Relaxed structures from a DFT study of the reaction Pt(MeCp)Me3 → Pt(MeCp)Me2* + Me* (dissociative adsorption) on Ir(111), with a quarter layer of O in fcc hollows (2×2)

They can include metastable forms and reference structures, such as a clean host or a free molecule. Learned potentials proposed many of the starting structures, and made any amorphous part.

A slab (C9H16Ir64O4Pt), relaxed in r2SCAN+rVV10 with the first 32 atoms held:
94
Lattice="10.8437 0 0 -5.4218 9.3909 0 0 0 27.5" pbc="T T F"
Ir 0 1.565 6
Ir 2.711 1.565 6
Ir 5.422 1.565 6
Ir 8.133 1.565 6
Ir -1.355 3.913 6
Ir 1.355 3.913 6
Ir 4.066 3.913 6
Ir 6.777 3.913 6
Ir -2.711 6.261 6
Ir 0 6.261 6
Ir 2.711 6.261 6
Ir 5.422 6.261 6
Ir -4.066 8.608 6
Ir -1.355 8.608 6
Ir 1.355 8.608 6
Ir 4.066 8.608 6
Ir 1.355 0.783 8.213
Ir 4.066 0.783 8.213
Ir 6.777 0.783 8.213
Ir 9.488 0.783 8.213
Ir 0 3.13 8.213
Ir 2.711 3.13 8.213
Ir 5.422 3.13 8.213
Ir 8.133 3.13 8.213
Ir -1.356 5.478 8.213
Ir 1.355 5.478 8.213
Ir 4.066 5.478 8.213
Ir 6.777 5.478 8.213
Ir -2.711 7.826 8.213
Ir 0 7.826 8.213
Ir 2.711 7.826 8.213
Ir 5.422 7.826 8.213
Ir 2.706 0.005 10.375
Ir 5.424 0.001 10.38
Ir 8.128 0 10.383
Ir 1.355 2.362 10.421
Ir 4.066 2.36 10.401
Ir 6.768 2.353 10.407
Ir 9.484 2.35 10.377
Ir -0.003 4.691 10.375
Ir 2.726 4.688 10.403
Ir 5.41 4.688 10.404
Ir 8.131 4.693 10.38
Ir -1.356 7.044 10.41
Ir 1.359 7.045 10.377
Ir 4.058 7.038 10.412
Ir 6.772 7.042 10.377
Ir -5.419 9.39 10.379
Ir 0.037 1.584 12.629
Ir 2.667 1.573 12.605
Ir 5.481 1.595 12.631
Ir 8.087 1.594 12.638
Ir 6.776 3.844 12.637
Ir -1.354 3.913 12.561
Ir 1.337 3.867 12.605
Ir -2.646 6.294 12.632
Ir -0.043 6.28 12.593
Ir 2.76 6.296 12.609
Ir 5.382 6.297 12.609
Ir -1.359 8.546 12.629
Ir -4.062 8.604 12.559
Ir 1.355 8.603 12.566
Ir 4.075 8.559 12.638
Ir 4.021 3.919 12.759
O 6.809 5.476 13.842
O 4.089 0.765 13.856
O 9.487 0.779 13.871
O 1.376 5.507 13.934
H 1.446 8.084 14.773
H 1.457 2.093 15.03
H 4.781 3.223 14.98
C 3.952 3.953 14.954
H 5.18 5.84 15.219
H -0.594 4.437 15.415
H -1.209 6.113 15.505
H -0.198 7.996 15.499
C 4.385 5.215 15.593
H 2.872 1.318 15.699
C 0.865 7.843 15.689
C 2.177 2.147 15.856
C 2.891 3.443 15.884
C -0.599 5.36 16.005
Pt 1.355 5.907 16.087
H 1.205 8.493 16.497
H 1.632 1.992 16.788
C 3.717 5.423 16.765
C 2.802 4.304 16.963
H -0.97 5.175 17.013
H 3.93 6.203 17.481
H 2.328 4.039 17.897
C 1.076 6.403 18.05
H 0.208 7.055 18.145
H 1.955 6.93 18.425
H 0.907 5.506 18.646

A slab (C9H16Ir64O4Pt), relaxed in r2SCAN+rVV10 with the first 32 atoms held:
94
Lattice="10.8437 0 0 -5.4218 9.3909 0 0 0 27.5" pbc="T T F"
Ir 0 1.565 6
Ir 2.711 1.565 6
Ir 5.422 1.565 6
Ir 8.133 1.565 6
Ir -1.355 3.913 6
Ir 1.355 3.913 6
Ir 4.066 3.913 6
Ir 6.777 3.913 6
Ir -2.711 6.261 6
Ir 0 6.261 6
Ir 2.711 6.261 6
Ir 5.422 6.261 6
Ir -4.066 8.608 6
Ir -1.355 8.608 6
Ir 1.355 8.608 6
Ir 4.066 8.608 6
Ir 1.355 0.783 8.213
Ir 4.066 0.783 8.213
Ir 6.777 0.783 8.213
Ir 9.488 0.783 8.213
Ir 0 3.13 8.213
Ir 2.711 3.13 8.213
Ir 5.422 3.13 8.213
Ir 8.133 3.13 8.213
Ir -1.356 5.478 8.213
Ir 1.355 5.478 8.213
Ir 4.066 5.478 8.213
Ir 6.777 5.478 8.213
Ir -2.711 7.826 8.213
Ir 0 7.826 8.213
Ir 2.711 7.826 8.213
Ir 5.422 7.826 8.213
Ir 1.352 2.348 10.404
Ir 6.774 2.347 10.402
Ir -1.358 2.35 10.379
Ir 4.066 2.351 10.378
Ir -2.709 4.693 10.38
Ir -0.004 4.694 10.378
Ir 2.715 4.694 10.379
Ir 5.419 4.695 10.381
Ir -4.067 7.046 10.379
Ir -1.357 7.045 10.4
Ir 1.355 7.046 10.391
Ir 4.063 7.045 10.4
Ir -5.42 9.388 10.379
Ir -2.715 9.389 10.377
Ir 0.007 9.387 10.398
Ir 2.704 9.387 10.398
Ir 0.06 1.597 12.64
Ir 2.651 1.598 12.635
Ir 5.479 1.609 12.628
Ir 8.079 1.609 12.627
Ir 1.356 3.838 12.638
Ir -1.351 3.911 12.561
Ir 4.069 3.911 12.561
Ir 6.78 3.851 12.641
Ir -2.659 6.289 12.637
Ir -0.07 6.285 12.62
Ir 2.787 6.282 12.625
Ir 5.375 6.29 12.635
Ir -1.366 8.538 12.626
Ir 4.082 8.537 12.632
Ir -4.063 8.606 12.561
Ir 1.358 8.606 12.629
O 4.066 0.785 13.838
O 9.488 0.779 13.841
O 1.362 5.475 13.827
O 6.781 5.477 13.856
H 1.382 8.054 14.435
H 0.335 9.356 15.246
H 7.555 0.106 15.308
C 1.282 8.823 15.286
H -0.666 5.548 15.388
H -1.923 8.165 15.438
H 3.117 6.05 15.629
H 3.665 7.741 15.71
C 3.187 6.933 16.267
C -0.432 5.903 16.381
H -3.083 7.292 16.42
C -2.149 7.86 16.463
Pt 1.271 7.46 16.831
C -1.06 7.023 17.034
H 1.149 4.492 17.055
H -2.318 8.758 17.058
H 3.778 6.708 17.156
C 0.512 5.336 17.27
H 3.128 9.294 17.369
H 6.957 0.44 17.948
C 2.213 8.981 17.87
C -0.479 7.136 18.318
C 0.513 6.105 18.474
H 2.456 8.608 18.865
H -0.726 7.889 19.051
H 1.098 5.908 19.358

A slab (C9H16Ir64O4Pt), relaxed in r2SCAN+rVV10 with the first 32 atoms held:
94
Lattice="10.8437 0 0 -5.4218 9.3909 0 0 0 27.5" pbc="T T F"
Ir 0 1.565 6
Ir 2.711 1.565 6
Ir 5.422 1.565 6
Ir 8.133 1.565 6
Ir -1.355 3.913 6
Ir 1.355 3.913 6
Ir 4.066 3.913 6
Ir 6.777 3.913 6
Ir -2.711 6.261 6
Ir 0 6.261 6
Ir 2.711 6.261 6
Ir 5.422 6.261 6
Ir -4.066 8.608 6
Ir -1.355 8.608 6
Ir 1.355 8.608 6
Ir 4.066 8.608 6
Ir 1.355 0.783 8.213
Ir 4.066 0.783 8.213
Ir 6.777 0.783 8.213
Ir 9.488 0.783 8.213
Ir 0 3.13 8.213
Ir 2.711 3.13 8.213
Ir 5.422 3.13 8.213
Ir 8.133 3.13 8.213
Ir -1.356 5.478 8.213
Ir 1.355 5.478 8.213
Ir 4.066 5.478 8.213
Ir 6.777 5.478 8.213
Ir -2.711 7.826 8.213
Ir 0 7.826 8.213
Ir 2.711 7.826 8.213
Ir 5.422 7.826 8.213
Ir 0.004 -0.001 10.379
Ir 8.13 0 10.379
Ir 1.352 2.35 10.401
Ir 6.776 2.35 10.402
Ir -1.356 2.355 10.397
Ir 4.066 2.351 10.381
Ir -2.704 4.691 10.398
Ir -0.003 4.694 10.391
Ir 2.714 4.693 10.379
Ir 5.419 4.694 10.378
Ir -4.067 7.047 10.378
Ir -1.358 7.043 10.399
Ir 1.354 7.047 10.378
Ir 4.064 7.046 10.404
Ir -2.714 9.39 10.379
Ir 0.003 9.39 10.38
Ir 0.07 1.587 12.631
Ir 2.662 1.591 12.635
Ir 5.477 1.593 12.64
Ir 8.068 1.589 12.628
Ir 1.375 3.836 12.626
Ir 6.767 3.841 12.628
Ir -1.353 3.911 12.628
Ir 4.07 3.912 12.56
Ir -2.655 6.304 12.625
Ir -0.056 6.308 12.62
Ir 2.777 6.297 12.639
Ir 5.363 6.296 12.635
Ir -1.354 8.549 12.637
Ir 4.069 8.541 12.641
Ir -4.063 8.606 12.561
Ir 1.359 8.605 12.561
O 9.491 0.784 13.843
O 1.361 5.475 13.828
O 6.775 5.477 13.838
O 4.069 0.779 13.855
H -0.867 4.151 14.434
H -2.519 4.415 15.244
H 9.097 2.784 15.306
C -1.585 3.858 15.285
H -2.609 6.992 15.435
H 0.264 7.186 15.401
H 1.736 3.667 15.622
H 0.554 2.338 15.7
C 1.01 3.158 16.259
C 0.075 6.801 16.394
C -2.48 7.302 16.475
H -2.472 8.396 16.477
Pt -0.411 4.544 16.832
C -1.21 6.775 17.045
H -3.346 6.963 17.043
H 1.504 2.759 17.146
H 2.09 6.144 17.068
C 1.039 6.268 17.282
H -1.056 2.01 17.353
C -1.246 2.954 17.86
H 8.521 3.108 17.943
C -1.017 6.209 18.326
C 0.374 5.874 18.482
H -0.799 2.926 18.855
H -1.794 6.039 19.056
H 0.837 5.464 19.366

A slab (C9H16Ir64O4Pt), relaxed in r2SCAN+rVV10 with the first 32 atoms held:
94
Lattice="10.8437 0 0 -5.4218 9.3909 0 0 0 27.5" pbc="T T F"
Ir 0 1.565 6
Ir 2.711 1.565 6
Ir 5.422 1.565 6
Ir 8.133 1.565 6
Ir -1.356 3.913 6
Ir 1.356 3.913 6
Ir 4.066 3.913 6
Ir 6.777 3.913 6
Ir -2.711 6.261 6
Ir 0 6.261 6
Ir 2.711 6.261 6
Ir 5.422 6.261 6
Ir -4.066 8.608 6
Ir -1.356 8.608 6
Ir 1.356 8.608 6
Ir 4.066 8.608 6
Ir 1.356 0.783 8.214
Ir 4.066 0.783 8.214
Ir 6.777 0.783 8.214
Ir 9.488 0.783 8.214
Ir 0 3.13 8.214
Ir 2.711 3.13 8.214
Ir 5.422 3.13 8.214
Ir 8.133 3.13 8.214
Ir -1.356 5.478 8.214
Ir 1.356 5.478 8.214
Ir 4.066 5.478 8.214
Ir 6.777 5.478 8.214
Ir -2.711 7.826 8.214
Ir 0 7.826 8.214
Ir 2.711 7.826 8.214
Ir 5.422 7.826 8.214
Ir 1.352 2.349 10.405
Ir 6.775 2.347 10.402
Ir -1.357 2.351 10.38
Ir 4.066 2.351 10.378
Ir -2.709 4.694 10.382
Ir -0.004 4.696 10.379
Ir 2.715 4.693 10.377
Ir 5.419 4.694 10.38
Ir -4.066 7.046 10.379
Ir -1.356 7.046 10.4
Ir 1.355 7.046 10.391
Ir 4.063 7.046 10.4
Ir -5.419 9.389 10.379
Ir -2.715 9.389 10.379
Ir 0.006 9.387 10.399
Ir 2.704 9.387 10.399
Ir 0.061 1.596 12.64
Ir 2.652 1.598 12.638
Ir 5.477 1.607 12.629
Ir 8.08 1.61 12.626
Ir 1.359 3.838 12.637
Ir -1.35 3.91 12.562
Ir 4.069 3.91 12.561
Ir 6.779 3.85 12.64
Ir -2.659 6.289 12.64
Ir -0.075 6.284 12.625
Ir 2.785 6.284 12.619
Ir 5.373 6.29 12.633
Ir -1.367 8.539 12.631
Ir 4.083 8.537 12.633
Ir -4.063 8.606 12.561
Ir 1.359 8.606 12.628
O 4.067 0.781 13.842
O 9.49 0.779 13.843
O 1.357 5.479 13.825
O 6.778 5.477 13.852
H 1.391 8.05 14.419
H 7.644 0.123 15.217
H 3.686 5.822 15.261
C 1.373 8.839 15.26
H 0.425 9.366 15.287
H -0.839 7.463 15.75
H -0.133 5.831 15.798
H 1.749 3.988 15.85
C 3.446 6.134 16.268
C -0.269 6.758 16.358
H 4.578 8.06 16.473
Pt 1.609 7.495 16.805
C 1.954 4.116 16.914
C 3.932 7.318 16.92
H 2.602 3.294 17.229
C 2.62 5.422 17.176
H -0.813 6.563 17.283
H -0.399 9.133 17.424
H 1.014 4.031 17.462
H 6.576 0.449 17.924
C 0.566 8.922 17.881
C 3.406 7.338 18.229
C 2.565 6.183 18.39
H 0.41 8.536 18.889
H 3.572 8.106 18.969
H 2.043 5.894 19.289

A slab (C9H16Ir64O4Pt), relaxed in r2SCAN+rVV10 with the first 32 atoms held:
94
Lattice="10.8437 0 0 -5.4218 9.3909 0 0 0 27.5" pbc="T T F"
Ir 0 1.565 6
Ir 2.711 1.565 6
Ir 5.422 1.565 6
Ir 8.133 1.565 6
Ir -1.355 3.913 6
Ir 1.355 3.913 6
Ir 4.066 3.913 6
Ir 6.777 3.913 6
Ir -2.711 6.261 6
Ir 0 6.261 6
Ir 2.711 6.261 6
Ir 5.422 6.261 6
Ir -4.066 8.608 6
Ir -1.355 8.608 6
Ir 1.355 8.608 6
Ir 4.066 8.608 6
Ir 1.355 0.783 8.213
Ir 4.066 0.783 8.213
Ir 6.777 0.783 8.213
Ir 9.488 0.783 8.213
Ir 0 3.13 8.213
Ir 2.711 3.13 8.213
Ir 5.422 3.13 8.213
Ir 8.133 3.13 8.213
Ir -1.356 5.478 8.213
Ir 1.355 5.478 8.213
Ir 4.066 5.478 8.213
Ir 6.777 5.478 8.213
Ir -2.711 7.826 8.213
Ir 0 7.826 8.213
Ir 2.711 7.826 8.213
Ir 5.422 7.826 8.213
Ir 6.779 2.341 10.401
Ir -1.352 2.355 10.375
Ir 1.35 2.36 10.426
Ir 4.062 2.353 10.368
Ir -2.701 4.696 10.391
Ir 0.007 4.699 10.4
Ir 2.705 4.697 10.402
Ir 5.415 4.691 10.373
Ir -4.058 7.03 10.385
Ir -1.352 7.045 10.429
Ir 4.064 7.047 10.394
Ir 1.355 7.052 10.397
Ir -5.412 9.384 10.377
Ir -2.707 9.383 10.381
Ir 0.014 9.386 10.398
Ir 2.7 9.381 10.4
Ir 4.073 3.896 12.549
Ir 0.027 1.533 12.598
Ir 2.678 1.542 12.575
Ir 5.484 1.605 12.622
Ir 8.092 1.601 12.62
Ir 6.785 3.841 12.635
Ir -1.34 3.888 12.561
Ir -0.029 6.278 12.624
Ir 2.796 6.292 12.622
Ir 5.367 6.279 12.624
Ir 4.081 8.537 12.624
Ir -4.063 8.58 12.556
Ir -2.636 6.278 12.721
Ir -1.35 8.563 12.664
Ir 1.371 8.604 12.723
Ir 1.365 3.741 12.828
O 1.399 5.505 13.815
O 9.482 0.761 13.872
O 4.062 0.851 13.855
O 6.728 5.444 13.857
C 1.483 3.161 14.865
Pt -1.315 7.046 14.875
C 1.398 8.675 14.9
H 7.273 0.275 15.016
H 1.487 2.085 15.033
H 0.614 3.604 15.349
H 2.401 3.602 15.255
H 3.214 7.392 15.313
H -1.283 4.481 15.409
C 2.176 7.6 15.544
H -3.783 7.455 15.629
C 0.08 8.611 15.612
H 4.875 0.095 15.704
H -2.837 8.974 15.752
H -2.85 5.166 15.914
C -1.77 5.304 15.941
C -2.851 7.905 15.972
C 1.437 6.927 16.469
C 0.13 7.558 16.555
H -1.412 5.357 16.968
H -2.719 7.726 17.041
H 1.24 4.905 17.127
H 2.901 5.51 17.115
C 1.865 5.783 17.314
H -0.498 7.489 17.434
H 1.767 6.021 18.377

A slab (C9H16Ir64O4Pt), relaxed in r2SCAN+rVV10 with the first 32 atoms held:
94
Lattice="10.8437 0 0 -5.4218 9.3909 0 0 0 27.5" pbc="T T F"
Ir 0 1.565 6
Ir 2.711 1.565 6
Ir 5.422 1.565 6
Ir 8.133 1.565 6
Ir -1.355 3.913 6
Ir 1.355 3.913 6
Ir 4.066 3.913 6
Ir 6.777 3.913 6
Ir -2.711 6.261 6
Ir 0 6.261 6
Ir 2.711 6.261 6
Ir 5.422 6.261 6
Ir -4.066 8.608 6
Ir -1.355 8.608 6
Ir 1.355 8.608 6
Ir 4.066 8.608 6
Ir 1.355 0.783 8.213
Ir 4.066 0.783 8.213
Ir 6.777 0.783 8.213
Ir 9.488 0.783 8.213
Ir 0 3.13 8.213
Ir 2.711 3.13 8.213
Ir 5.422 3.13 8.213
Ir 8.133 3.13 8.213
Ir -1.356 5.478 8.213
Ir 1.355 5.478 8.213
Ir 4.066 5.478 8.213
Ir 6.777 5.478 8.213
Ir -2.711 7.826 8.213
Ir 0 7.826 8.213
Ir 2.711 7.826 8.213
Ir 5.422 7.826 8.213
Ir 2.709 0.005 10.377
Ir 5.422 0.003 10.38
Ir 8.128 0.002 10.377
Ir -1.358 2.351 10.383
Ir 1.356 2.358 10.412
Ir 4.068 2.361 10.404
Ir 6.769 2.353 10.407
Ir 0 4.692 10.377
Ir 2.725 4.686 10.403
Ir 5.411 4.689 10.401
Ir 8.132 4.693 10.38
Ir -1.356 7.043 10.411
Ir 1.358 7.048 10.375
Ir 4.054 7.037 10.421
Ir 6.771 7.045 10.376
Ir -5.419 9.389 10.379
Ir 0.046 1.583 12.637
Ir 2.66 1.581 12.608
Ir 5.481 1.601 12.637
Ir 8.086 1.589 12.638
Ir 6.781 3.845 12.632
Ir -1.352 3.915 12.565
Ir 1.348 3.853 12.608
Ir -2.657 6.295 12.629
Ir -0.038 6.287 12.593
Ir 2.742 6.3 12.606
Ir 5.393 6.294 12.605
Ir -1.353 8.536 12.633
Ir -4.061 8.606 12.559
Ir 1.355 8.607 12.561
Ir 4.069 8.567 12.629
Ir 4.038 3.949 12.758
O 4.084 0.757 13.843
O 9.49 0.785 13.871
O 1.342 5.447 13.934
O 6.805 5.467 13.855
H -0.853 4.123 14.777
H 5.012 3.621 14.979
C 3.969 3.987 14.954
H 4.377 7.066 15.027
H 2.926 1.991 15.212
H 1.258 7.702 15.372
H -1.606 5.565 15.545
H -0.497 7.389 15.517
C 3.081 2.99 15.589
C -0.928 4.727 15.706
H 5.737 6.218 15.723
C 3.893 5.159 15.887
C 4.672 6.417 15.862
C 0.475 7.248 15.991
Pt 0.993 5.285 16.09
H -1.296 4.086 16.509
C 2.57 3.466 16.762
H 4.525 6.975 16.789
C 3.098 4.811 16.965
H 0.477 7.677 16.993
H 1.994 2.895 17.475
H 3.095 5.351 17.901
C 0.436 5.307 18.056
H -0.576 5.701 18.149
H 0.458 4.293 18.459
H 1.113 5.941 18.63

A slab (C9H16Ir64O4Pt), relaxed in r2SCAN+rVV10 with the first 32 atoms held:
94
Lattice="10.8437 0 0 -5.4218 9.3909 0 0 0 27.5" pbc="T T F"
Ir 0 1.565 6
Ir 2.711 1.565 6
Ir 5.422 1.565 6
Ir 8.133 1.565 6
Ir -1.355 3.913 6
Ir 1.355 3.913 6
Ir 4.066 3.913 6
Ir 6.777 3.913 6
Ir -2.711 6.261 6
Ir 0 6.261 6
Ir 2.711 6.261 6
Ir 5.422 6.261 6
Ir -4.066 8.608 6
Ir -1.355 8.608 6
Ir 1.355 8.608 6
Ir 4.066 8.608 6
Ir 1.355 0.783 8.213
Ir 4.066 0.783 8.213
Ir 6.777 0.783 8.213
Ir 9.488 0.783 8.213
Ir 0 3.13 8.213
Ir 2.711 3.13 8.213
Ir 5.422 3.13 8.213
Ir 8.133 3.13 8.213
Ir -1.356 5.478 8.213
Ir 1.355 5.478 8.213
Ir 4.066 5.478 8.213
Ir 6.777 5.478 8.213
Ir -2.711 7.826 8.213
Ir 0 7.826 8.213
Ir 2.711 7.826 8.213
Ir 5.422 7.826 8.213
Ir 1.352 2.348 10.404
Ir 6.775 2.347 10.402
Ir -1.357 2.35 10.379
Ir 4.066 2.351 10.378
Ir -2.709 4.693 10.38
Ir -0.004 4.694 10.378
Ir 2.715 4.694 10.379
Ir 5.419 4.694 10.381
Ir -4.067 7.046 10.379
Ir -1.357 7.046 10.399
Ir 1.355 7.046 10.391
Ir 4.063 7.045 10.4
Ir -5.419 9.388 10.379
Ir -2.714 9.389 10.378
Ir 0.007 9.387 10.398
Ir 2.704 9.387 10.398
Ir 0.06 1.596 12.64
Ir 2.651 1.598 12.635
Ir 5.479 1.609 12.628
Ir 8.08 1.609 12.628
Ir 1.356 3.837 12.638
Ir -1.351 3.911 12.561
Ir 4.069 3.911 12.56
Ir 6.78 3.851 12.64
Ir -2.659 6.289 12.637
Ir -0.07 6.285 12.62
Ir 2.787 6.282 12.626
Ir 5.375 6.29 12.635
Ir -1.366 8.538 12.626
Ir 4.082 8.537 12.632
Ir -4.063 8.606 12.561
Ir 1.358 8.606 12.628
O 4.066 0.785 13.838
O 9.488 0.779 13.842
O 1.36 5.474 13.827
O 6.781 5.477 13.855
H 1.379 8.06 14.434
H 7.57 0.099 15.312
C 1.29 8.824 15.291
H 0.348 9.367 15.256
H -0.696 5.574 15.385
H -1.94 8.175 15.445
H 3.097 6.022 15.618
H 3.667 7.707 15.7
C 3.18 6.904 16.256
C -0.453 5.92 16.38
H -3.095 7.351 16.477
C -2.146 7.897 16.482
Pt 1.273 7.453 16.829
H 1.114 4.485 17.036
C -1.063 7.044 17.042
H 3.772 6.67 17.143
H -2.278 8.811 17.062
C 0.489 5.337 17.26
H 3.159 9.258 17.365
C 2.244 8.954 17.87
H 7.001 0.423 17.96
C -0.473 7.144 18.323
C 0.506 6.099 18.467
H 2.489 8.57 18.86
H -0.706 7.897 19.061
H 1.093 5.89 19.348

A slab (C9H16Ir64O4Pt), relaxed in r2SCAN+rVV10 with the first 32 atoms held:
94
Lattice="10.8437 0 0 -5.4218 9.3909 0 0 0 27.5" pbc="T T F"
Ir 0 1.565 6
Ir 2.711 1.565 6
Ir 5.422 1.565 6
Ir 8.133 1.565 6
Ir -1.355 3.913 6
Ir 1.355 3.913 6
Ir 4.066 3.913 6
Ir 6.777 3.913 6
Ir -2.711 6.261 6
Ir 0 6.261 6
Ir 2.711 6.261 6
Ir 5.422 6.261 6
Ir -4.066 8.608 6
Ir -1.355 8.608 6
Ir 1.355 8.608 6
Ir 4.066 8.608 6
Ir 1.355 0.783 8.213
Ir 4.066 0.783 8.213
Ir 6.777 0.783 8.213
Ir 9.488 0.783 8.213
Ir 0 3.13 8.213
Ir 2.711 3.13 8.213
Ir 5.422 3.13 8.213
Ir 8.133 3.13 8.213
Ir -1.356 5.478 8.213
Ir 1.355 5.478 8.213
Ir 4.066 5.478 8.213
Ir 6.777 5.478 8.213
Ir -2.711 7.826 8.213
Ir 0 7.826 8.213
Ir 2.711 7.826 8.213
Ir 5.422 7.826 8.213
Ir 2.707 0 10.379
Ir 8.13 0 10.38
Ir 1.354 2.349 10.399
Ir -1.357 2.35 10.38
Ir 4.065 2.355 10.398
Ir 6.773 2.351 10.402
Ir -2.708 4.693 10.378
Ir -0.004 4.694 10.377
Ir 2.713 4.694 10.392
Ir 5.415 4.693 10.398
Ir -4.068 7.046 10.379
Ir -1.359 7.045 10.404
Ir 1.356 7.048 10.379
Ir 4.064 7.043 10.399
Ir -5.42 9.389 10.379
Ir 0.004 9.39 10.379
Ir 0.053 1.592 12.638
Ir 2.644 1.588 12.63
Ir 5.49 1.587 12.629
Ir 8.079 1.596 12.638
Ir 1.344 3.837 12.618
Ir 6.791 3.843 12.631
Ir -1.352 3.912 12.561
Ir 4.071 3.911 12.627
Ir -2.651 6.293 12.641
Ir -0.064 6.297 12.634
Ir 2.772 6.312 12.625
Ir 5.369 6.307 12.629
Ir -1.355 8.539 12.64
Ir 4.069 8.549 12.639
Ir -4.063 8.607 12.561
Ir 1.357 8.605 12.561
O 4.065 0.781 13.842
O 1.359 5.477 13.824
O 6.777 5.479 13.842
O 9.488 0.783 13.851
H 3.585 4.17 14.423
H 4.381 2.693 15.224
H 0.491 3.377 15.306
C 4.265 3.772 15.263
H 5.22 4.289 15.281
H 4.261 6.386 15.715
H -0.106 5.969 15.849
H 2.498 6.629 15.755
C 0.889 3.438 16.31
C 3.361 6.277 16.324
H 1.936 1.468 16.547
Pt 3.014 4.3 16.813
C -0.043 5.778 16.921
C 1.646 2.416 16.976
C 0.722 4.531 17.198
H 3.473 6.861 17.239
H -1.063 5.684 17.305
H 5.467 5.161 17.39
H 0.416 6.643 17.402
H 5.253 3.484 17.941
C 4.783 4.466 17.873
C 1.95 2.878 18.274
C 1.409 4.204 18.413
H 4.542 4.833 18.871
H 2.522 2.349 19.02
H 1.444 4.817 19.3

A slab (C9H16Ir64O4Pt), relaxed in r2SCAN+rVV10 with the first 32 atoms held:
94
Lattice="10.8437 0 0 -5.4218 9.3909 0 0 0 27.5" pbc="T T F"
Ir 0 1.565 6
Ir 2.711 1.565 6
Ir 5.422 1.565 6
Ir 8.133 1.565 6
Ir -1.356 3.913 6
Ir 1.356 3.913 6
Ir 4.066 3.913 6
Ir 6.777 3.913 6
Ir -2.711 6.261 6
Ir 0 6.261 6
Ir 2.711 6.261 6
Ir 5.422 6.261 6
Ir -4.066 8.608 6
Ir -1.356 8.608 6
Ir 1.356 8.608 6
Ir 4.066 8.608 6
Ir 1.356 0.783 8.214
Ir 4.066 0.783 8.214
Ir 6.777 0.783 8.214
Ir 9.488 0.783 8.214
Ir 0 3.13 8.214
Ir 2.711 3.13 8.214
Ir 5.422 3.13 8.214
Ir 8.133 3.13 8.214
Ir -1.356 5.478 8.214
Ir 1.356 5.478 8.214
Ir 4.066 5.478 8.214
Ir 6.777 5.478 8.214
Ir -2.711 7.826 8.214
Ir 0 7.826 8.214
Ir 2.711 7.826 8.214
Ir 5.422 7.826 8.214
Ir 1.352 2.349 10.405
Ir 6.775 2.347 10.402
Ir -1.357 2.351 10.38
Ir 4.066 2.351 10.378
Ir -2.709 4.694 10.382
Ir -0.004 4.696 10.379
Ir 2.715 4.693 10.377
Ir 5.419 4.694 10.38
Ir -4.066 7.046 10.379
Ir -1.356 7.046 10.4
Ir 1.355 7.046 10.391
Ir 4.063 7.046 10.4
Ir -5.418 9.389 10.379
Ir -2.715 9.389 10.379
Ir 0.006 9.387 10.399
Ir 2.704 9.387 10.399
Ir 0.061 1.596 12.64
Ir 2.652 1.598 12.638
Ir 5.478 1.607 12.629
Ir 8.08 1.61 12.626
Ir 1.359 3.838 12.637
Ir 6.779 3.85 12.64
Ir -1.351 3.91 12.562
Ir 4.069 3.91 12.561
Ir -2.659 6.289 12.639
Ir -0.075 6.284 12.625
Ir 2.786 6.284 12.619
Ir 5.373 6.29 12.634
Ir -1.367 8.539 12.631
Ir 4.083 8.537 12.633
Ir -4.063 8.606 12.561
Ir 1.359 8.606 12.628
O 4.067 0.781 13.842
O 9.491 0.779 13.843
O 1.356 5.479 13.824
O 6.778 5.476 13.852
H 1.386 8.05 14.42
H 7.654 0.114 15.217
H 3.671 5.804 15.264
C 1.377 8.837 15.261
H 0.433 9.373 15.29
H 1.721 3.983 15.85
H -0.148 5.841 15.79
H -0.846 7.477 15.751
C 3.431 6.117 16.271
C -0.279 6.766 16.355
H 4.577 8.034 16.478
Pt 1.602 7.491 16.805
C 1.924 4.11 16.914
C 3.925 7.297 16.923
H 2.565 3.283 17.231
C 2.599 5.41 17.177
H -0.824 6.568 17.279
H -0.398 9.137 17.427
H 0.982 4.032 17.459
H 6.581 0.449 17.92
C 0.568 8.924 17.881
C 3.398 7.321 18.231
C 2.548 6.171 18.391
H 0.414 8.541 18.89
H 3.568 8.087 18.972
H 2.022 5.887 19.289
